formula & case & method & remark & stable charge with the Fermi level at the VBM of amorphous HfO2 [e] & stable charge with the Fermi level at the CBM of amorphous HfO2 [e] \\
\hline
oxygen vacancy with incorporated nitrogen near the interface of amorphous HfO2 on amorphous SiO2, model 2 & a-HfO2 side of interface 1, d = 0.3 Å & HSE & one site in one model; shallow levels aren't counted; the passivant doesn't stay bonded at the defect; includes a wider rearrangement of the stack; a more oxidized form may be more stable; its depth differs with its charge & 5 & -1 \\
O-vacancy defect near the interface of an amorphous HfO2 film on amorphous Al2O3 & d = 4.1 Å from interface 1 into a-HfO2, local coordination 3 × Hf & r²SCAN & one site in one model; shallow levels aren't counted; a lower structure may be missing & 2 & -2 \\